First-principles data

SrBi2O4(100) [C2/m] with a zirconia(100) [P42/nmc] overlayer | r²SCAN+rVV10 with HSE06 band edges | valence band discontinuity ΔE_v (positive if higher in ZrO2): -0.664 eV | conduction band discontinuity ΔE_c (positive if higher in ZrO2): 1.50 eV
LiC(101) [Immm] with a RuAl2(111) [Fddd] overlayer | r²SCAN+rVV10 with HSE06 band edges | valence band discontinuity ΔE_v (positive if higher in RuAl2): 4.23 eV | conduction band discontinuity ΔE_c (positive if higher in RuAl2): 0.180 eV